Relaxed structures from a DFT study of the reaction AlH3(N(CH3)3)* → AlH3* + N(CH3)3* on Al-terminated θ-CuAl2(001) precovered with 0.5 iPr-amd per nm²

They can include metastable forms and reference structures, such as a clean host or a free molecule. Learned potentials proposed many of the starting structures, and made any amorphous part.

A slab (Al80C8Cu30H17N2), relaxed in rev-vdW-DF2 with the first 60 atoms held:
137
Lattice="13.5152 0 0 0 13.5152 0 0 0 25" pbc="T T F"
Al 2.275 0.068 6
Al 5.474 0.428 6
Al 13.447 2.275 6
Al 3.131 2.635 6
Al 7.681 2.771 6
Al 10.88 3.131 6
Al 5.338 4.978 6
Al 8.537 5.338 6
Al 13.087 5.474 6
Al 2.771 5.834 6
Al 10.744 7.681 6
Al 0.428 8.041 6
Al 4.978 8.177 6
Al 8.177 8.537 6
Al 2.635 10.384 6
Al 5.834 10.744 6
Al 10.384 10.88 6
Al 0.068 11.24 6
Al 8.041 13.087 6
Al 11.24 13.447 6
Cu 0 0 7.218
Cu 9.461 1.352 7.218
Cu 5.406 2.703 7.218
Cu 1.352 4.055 7.218
Cu 10.812 5.406 7.218
Cu 6.758 6.758 7.218
Cu 2.703 8.109 7.218
Cu 12.164 9.461 7.218
Cu 8.109 10.812 7.218
Cu 4.055 12.164 7.218
Al 3.987 0.924 8.435
Al 7.186 1.284 8.435
Al 11.736 1.419 8.435
Al 1.419 1.779 8.435
Al 9.393 3.627 8.435
Al 12.591 3.987 8.435
Al 3.627 4.122 8.435
Al 6.826 4.482 8.435
Al 1.284 6.33 8.435
Al 4.482 6.69 8.435
Al 9.033 6.826 8.435
Al 12.232 7.186 8.435
Al 6.69 9.033 8.435
Al 9.889 9.393 8.435
Al 0.924 9.529 8.435
Al 4.122 9.889 8.435
Al 12.096 11.736 8.435
Al 1.779 12.096 8.435
Al 6.33 12.232 8.435
Al 9.529 12.591 8.435
Cu 0 0 9.653
Cu 9.461 1.352 9.653
Cu 5.406 2.703 9.653
Cu 1.352 4.055 9.653
Cu 10.812 5.406 9.653
Cu 6.758 6.758 9.653
Cu 2.703 8.109 9.653
Cu 12.164 9.461 9.653
Cu 8.109 10.812 9.653
Cu 4.055 12.164 9.653
Al 2.284 0.072 10.807
Al 5.493 0.413 10.807
Al 13.431 2.286 10.813
Al 3.116 2.615 10.814
Al 7.683 2.805 10.781
Al 10.899 3.129 10.805
Al 5.311 4.992 10.798
Al 8.535 5.357 10.848
Al 13.078 5.493 10.817
Al 2.782 5.838 10.823
Al 10.691 7.687 10.766
Al 0.424 8.021 10.806
Al 5.001 8.181 10.776
Al 8.164 8.522 10.848
Al 5.842 10.704 10.78
Al 10.381 10.88 10.814
Al 0.107 11.23 10.797
Al 8.027 13.081 10.807
Al 11.233 13.414 10.804
Al 2.654 10.374 10.858
Cu 0 0 12.117
Cu 9.462 1.323 12.114
Cu 5.375 2.685 12.114
Cu 1.347 4.067 12.135
Cu 6.78 6.746 12.117
Cu 2.719 8.118 12.134
Cu 12.178 9.466 12.104
Cu 8.091 10.754 12.147
Cu 4.076 12.112 12.142
Cu 10.754 5.424 12.156
Al 9.28 3.602 13.004
Al 9.895 9.228 12.987
Al 4.453 9.757 13.006
Al 6.369 12.288 13.048
Al 3.938 0.893 13.078
Al 7.177 1.269 13.079
Al 11.748 1.466 13.07
Al 1.465 1.766 13.076
Al 12.564 3.958 13.082
Al 3.651 4.216 13.064
Al 6.801 4.449 13.069
Al 1.2 6.372 13.073
Al 4.514 6.705 13.109
Al 12.211 7.194 13.08
Al 0.936 9.572 13.083
Al 12.061 11.746 13.074
Al 1.77 12.058 13.086
Al 9.563 12.547 13.074
Al 8.962 6.731 13.376
Al 6.976 8.83 13.442
H 9.692 4.93 15.124
H 6.557 10.503 15.183
N 8.67 6.684 15.312
N 7.415 8.654 15.333
H 8.865 10.867 15.892
C 9.362 5.547 15.982
H 11.287 6.556 16.004
C 8.019 7.644 15.987
C 6.934 9.886 16.026
H 7.523 4.422 16.267
H 4.963 9.067 16.428
C 8.06 10.732 16.631
C 10.671 5.941 16.678
C 8.467 4.611 16.801
H 8.98 3.645 16.92
H 11.242 5.03 16.916
C 5.706 9.708 16.926
H 7.667 11.727 16.889
H 5.241 10.692 17.094
C 7.907 7.565 17.492
H 8.503 10.305 17.541
H 10.531 6.5 17.613
H 6.969 7.049 17.75
H 8.231 4.986 17.805
H 8.731 7.011 17.94
H 5.934 9.277 17.909
H 7.875 8.553 17.95
